## NNb (Fm-3m)
revTPSS results
remark: doubtful: it includes the strain energy of another functional's geometry
relative energy vs. the P63/mmc polymorph: 157.8 meV/atom